Simulation summary

[TASK] interstitial-type H defect near the interface of an orthorhombic HfO2(100) layer on non-crystalline SiO2, 4.0 Å into the orthorhombic HfO2 from interface 2, bonded to 1 O at charge +1, bonded to 3 Hf at charge -1 (remark: one site in one model; a metastable level in HSE06; the H stays a proton, with its electrons on the stack's own atoms; the same calculation in HSE06 missed its lab check): transition level above valence band of orthorhombic HfO2 (+1/0) = 4.94 eV, transition level above valence band of orthorhombic HfO2 (0/-1) = 2.18 eV